Task: estimate the r²SCAN result for Nb2Ni3Ga (space group Fmmm).
Answer: density of states at the Fermi energy 0.56 per eV per atom

Q: What does r²SCAN give for tetragonal AgMnY2C (space group P4/mmm, tetragonal)?
A: The free-carrier plasma energy without interband screening is 2.96 eV, the minimum unscreened ħω_p over polarizations is 2.85 eV, the energy of the lowest-lying plasmon is 6.66 eV, the solar absorptance of an opaque sample is 51 %, the fraction of daylight transmitted by a 10-nm-thick film is 33 % and the width of the energy range where the principal components of Re ε differ in sign is 0.00 eV.

Q: What does r²SCAN give for tetragonal ZnMnLa2C (space group P4/mmm, tetragonal)?
A: The nearest-neighbour bond length d(Mn–C) is 1.96 Å, the nearest-neighbour bond length d(La–C) is 2.67 Å and the nearest-neighbour bond length d(La–Zn) is 3.31 Å.

Q: What does r²SCAN give for orthorhombic GaMnV2 (space group Immm, orthorhombic)?
A: The net magnetic moment μ is 0.0 Bohr magnetons per atom.